DFT results

crystal, symmetry, case, method, remark, result
wurtzite aluminum nitride, -, "C–Y complex (C_{N}–Y_{Al}), most stable geometry for each charge state", DD-r²SCAN, its two charges lie on unlike sites or axes; not checked against measurements, "(0/3+) level relative to the valence band maximum 1.05 eV; shift per unit pressure of the (+3/0) defect level measured from the valence band edge, ET − EV -6 meV/GPa; ∂(E_CBM − ε(+3/0))/∂P 50 meV/GPa"
Mo(110)-(2×1) with 0.5 ML of O in threefold hollow sites, -, "C atom (in C2H6In; bonded to 3 H and In; one of 2 alike) of the adsorbed product of the step InMe3 → InMe2* + Me*, surface coverage 0.89 nm⁻²", PBEsol ΔSCF on r²SCAN+rVV10 geometries, "its lab check passed, but had no case like this; the product may have lower forms", "EB(C 1s) (EF = 0, calibrated to one experimental line) 284.15 eV"
RuAl, Pm-3m, "Be migration by the vacancy mechanism, on Ru's site, paired with a vacancy of Ru, rich limits set by the pure elements or spontaneous vacancies, ignoring other compounds", PBEsol on r²SCAN geometries, the same calculation in r2SCAN missed its lab check; an upper bound; diffusion in real samples may be far faster, diffusion activation energy at the equilibrium vacancy concentration under Ru-rich conditions 3.95 eV; diffusion activation energy at the equilibrium vacancy concentration under Al-rich conditions 2.69 eV
otherwise H-terminated 4H-SiC(11-20), -, "band of the Si-H stretch of SiH bonded to three C (the lower in wavenumber of 2 such; one mode per cell) beside the reacting site before the step SiH4(g) → SiH3* + H* (at two bonded surface atoms (bare Si and bare C)), 1.1 nm² supercell", DFT-PBEsol, "not checked against measurements; rough, from few k-points", per-cell infrared absorption intensity summed over x and y in the surface plane 130 km/mol